stishovite (SiO2) (P42/mnm), (001) slab, 4.0 Å thick | DFT-PBE | electron affinity: 5.1 eV [measured: SiO2 (phase not stated): electron affinity = 0.9 eV]
anatase TiO2 (I41/amd), (110) slab, 6.7 Å thick | HSEsol | electron affinity: 3.9 eV [measured: TiO2 (anatase, I41/amd): electron affinity = 3.9 eV]